Simulation summary

According to HSE03, the Ba3Mg2 (101) surface in P4/mmm (film thickness 4.2 Å) (remark: doubtful: it includes the strain energy of another functional's geometry) has a γ_surf of 0.45 J/m².

At the r2SCAN level, the MgGa (11-20) surface in P-6m2 (film thickness 4.7 Å) shows a γ_surf of 0.66 J/m².

At the r2SCAN+SOC level, the Nb3In (110) surface in P4/mmm (film thickness 9.6 Å) shows a γ_surf of 1.90 J/m².

At the TM level, the MgSc5Ir4 (110) surface in P4/mmm (film thickness 6.6 Å) (remark: doubtful: it includes the strain energy of another functional's geometry) shows a γ_surf of 1.91 J/m².

According to HISS, the Y6Al2O (111) surface in Fm-3m (film thickness 21.8 Å) (remark: doubtful: it includes the strain energy of another functional's geometry) has a γ_surf of 1.08 J/m².

According to PBEsol, the (101) surface of Ta4W5 in I4/mmm (9.1 Å film) has a γ_surf of 3.62 J/m².

At the PBEsol level, the (110) surface of TiW2Mn in F-43m (8.6 Å film) shows a γ_surf of 3.14 J/m².

According to r2SCAN, the LaYNi2Ge4 (110) surface in Amm2 (film thickness 7.4 Å) has a γ_surf of 1.27 J/m².